| compound | symmetry | theory | result |
|---|---|---|---|
| YbZr2H7 | I4mm | r2SCAN | nearest neighbours (Zr–H) 2.00 Å; nearest neighbours (H–H) 2.09 Å; nearest neighbours (Yb–H) 2.26 Å |
| intermetallic Mg4In5 | I4/mmm | r2SCAN | nearest neighbours (Mg–In) 3.16 Å |
| Ni(N2H4)3(NO3)2 | P-3c1 | r²SCAN+rVV10 | nearest neighbours (N–H) 1.02 Å; nearest neighbours (O–N) 1.25 Å; nearest neighbours (Ni–N) 2.12 Å |
| KNaIn2Br8 (potassium sodium indium bromide) | I-4m2 | r²SCAN+rVV10 | nearest neighbours (In–Br) 2.51 Å; nearest neighbours (Na–Br) 3.16 Å; nearest neighbours (K–Br) 3.22 Å |
| Ag3GeSe2S2 | C2 | r2SCAN | nearest neighbours (Ge–S) 2.24 Å; nearest neighbours (Ge–Se) 2.38 Å; nearest neighbours (Ag–S) 2.49 Å |
| Sc4GeAs2S | P2/m | r2SCAN | nearest neighbours (Sc–Ge) 2.69 Å; nearest neighbours (Sc–S) 2.70 Å; nearest neighbours (Sc–As) 2.71 Å |
| Sc4Sn2N | I4/mmm | r2SCAN | nearest neighbours (Sc–N) 2.19 Å; nearest neighbours (Sc–Sn) 3.01 Å |
| Tl2LaPuSe4 | P2/m | r²SCAN+rVV10 | nearest neighbours (Pu–Se) 2.94 Å; nearest neighbours (La–Se) 3.00 Å; nearest neighbours (Tl–Se) 3.30 Å |
| Y2ScZr3N6 | C2/m | r2SCAN | nearest neighbours (Zr–N) 2.26 Å; nearest neighbours (Sc–N) 2.33 Å; nearest neighbours (Y–N) 2.39 Å |
| Ca8NiIn2 | C2/m | r2SCAN | nearest neighbours (Ca–Ni) 2.93 Å; nearest neighbours (Ca–In) 3.21 Å |
| TlHgO (thallium mercury oxide) | C2/m | r²SCAN+rVV10 | nearest neighbours (Hg–O) 2.04 Å; nearest neighbours (Tl–O) 2.40 Å |
| Rb3Li2PuF9 | P-3m1 | r²SCAN+U | nearest neighbours (Li–F) 1.91 Å; nearest neighbours (Pu–F) 2.15 Å; nearest neighbours (Rb–F) 2.76 Å |
| RbBiBeS3 (rubidium bismuth beryllium sulfide) | P21/m | r²SCAN+rVV10 | nearest neighbours (Be–S) 2.10 Å; nearest neighbours (Bi–S) 2.62 Å; nearest neighbours (Rb–S) 3.31 Å |
| Y3Zn8 | Immm | r2SCAN | nearest neighbours (Zn–Zn) 2.49 Å; nearest neighbours (Y–Zn) 3.05 Å |
| BaMo(PO4)2 | P-3 | r²SCAN+U | nearest neighbours (P–O) 1.51 Å; nearest neighbours (Mo–O) 2.02 Å; nearest neighbours (Ba–O) 2.90 Å |
| intermetallic Pd2CuAu4 | C2/m | r2SCAN | nearest neighbours (Pd–Au) 2.76 Å; nearest neighbours (Cu–Au) 2.77 Å |
| AgAsO2 | C2 | r2SCAN | nearest neighbours (As–O) 1.70 Å; nearest neighbours (Ag–O) 2.32 Å |
| Pu3Cl3F5 | P-62m | r²SCAN+U | nearest neighbours (Pu–F) 2.38 Å; nearest neighbours (Pu–Cl) 2.77 Å |
| YMg2PaS6 (yttrium magnesium protactinium sulfide) | R3 | r2SCAN | nearest neighbours (Mg–S) 2.56 Å; nearest neighbours (Pa–S) 2.65 Å; nearest neighbours (Y–S) 2.70 Å |
| intermetallic Sc2Co | I4/mcm | r2SCAN | nearest neighbours (Sc–Co) 2.71 Å |
| RbZnScCl6 (rubidium zinc scandium chloride) | P-31c | r²SCAN+rVV10 | nearest neighbours (Zn–Cl) 2.46 Å; nearest neighbours (Sc–Cl) 2.49 Å; nearest neighbours (Rb–Cl) 3.23 Å |
| intermetallic ScRu | Imma | r2SCAN | nearest neighbours (Sc–Ru) 2.71 Å |
| intermetallic Y3Ag3Zn2 | P-62m | r2SCAN | nearest neighbours (Ag–Zn) 2.81 Å; nearest neighbours (Y–Zn) 2.97 Å |
| intermetallic Y12MgNi6 | Im-3 | r2SCAN | nearest neighbours (Ni–Ni) 2.34 Å; nearest neighbours (Y–Ni) 2.67 Å; nearest neighbours (Y–Mg) 3.51 Å |